DFT results

1. Mo4W5 [#12]: PBEsol density of electronic states g(E) within roughly 0.2 eV on either side of the Fermi level 0.536 states/eV per atom